[r2SCAN+rVV10] AuI6Na in P-1, triclinic: Au 5d orbital occupancy per atom = 9.4, DOS-weighted average of E − E_VBM over occupied Au 5d states = -4.05 eV, I 5p orbital occupancy per atom = 5.2, DOS-weighted average of E − E_VBM over occupied I 5p states = -1.77 eV
[r2SCAN+U] Cs3F9K2Np in P-3m1, trigonal: Np 5f orbital occupancy per atom = 3.7, DOS-weighted average of E − E_VBM over occupied Np 5f states = -0.81 eV, F 2p orbital occupancy per atom = 5.6, DOS-weighted average of E − E_VBM over occupied F 2p states = -2.76 eV
[r2SCAN+rVV10] C14H11NO3S in P-1: C 2p orbital occupancy per atom = 2.7, DOS-weighted average of E − E_VBM over occupied C 2p states = -5.01 eV, H 1s orbital occupancy per atom = 0.6, DOS-weighted average of E − E_VBM over occupied H 1s states = -6.18 eV, O 2p orbital occupancy per atom = 4.7, DOS-weighted average of E − E_VBM over occupied O 2p states = -3.89 eV
[r2SCAN+rVV10] C11H8Cl2N2OS in P-1, triclinic: C 2p orbital occupancy per atom = 2.6, DOS-weighted average of E − E_VBM over occupied C 2p states = -5.03 eV, H 1s orbital occupancy per atom = 0.7, DOS-weighted average of E − E_VBM over occupied H 1s states = -6.09 eV, O 2p orbital occupancy per atom = 4.6, DOS-weighted average of E − E_VBM over occupied O 2p states = -3.38 eV
[r2SCAN+rVV10] Br12FeLa7 in R-3, rhombohedral: La 5d orbital occupancy per atom = 1.9, DOS-weighted average of E − E_VBM over occupied La 5d states = -3.09 eV, La 4f orbital occupancy per atom = 0.2, DOS-weighted average of E − E_VBM over occupied La 4f states = -2.44 eV, Fe 3d orbital occupancy per atom = 6.9, DOS-weighted average of E − E_VBM over occupied Fe 3d states = -1.55 eV
[r2SCAN+U] As2FeO8Tl in I-4m2, tetragonal: As 4s orbital occupancy per atom = 0.5, DOS-weighted average of E − E_VBM over occupied As 4s states = -8.32 eV, As 4p orbital occupancy per atom = 1.2, DOS-weighted average of E − E_VBM over occupied As 4p states = -4.39 eV, O 2p orbital occupancy per atom = 5.0, DOS-weighted average of E − E_VBM over occupied O 2p states = -2.26 eV
[r²SCAN] Ti4CrGe3 in I4/mcm: Ti 3d orbital occupancy per atom = 3.0, mean energy of the filled titanium 3d states measured from the Fermi level = -1.61 eV, Cr 3d orbital occupancy per atom = 5.1, mean energy of the filled chromium 3d states measured from the Fermi level = -2.21 eV, Ge 4s orbital occupancy per atom = 1.4, mean energy of the filled germanium 4s states measured from the Fermi level = -9.28 eV
[r²SCAN] Cu2Sn2Y in C2/m, monoclinic: Y 4d orbital occupancy per atom = 2.1, mean energy of the filled yttrium 4d states measured from the Fermi level = -2.40 eV, Cu 3d orbital occupancy per atom = 9.7, mean energy of the filled copper 3d states measured from the Fermi level = -3.54 eV, Sn 5s orbital occupancy per atom = 1.4, mean energy of the filled tin 5s states measured from the Fermi level = -7.88 eV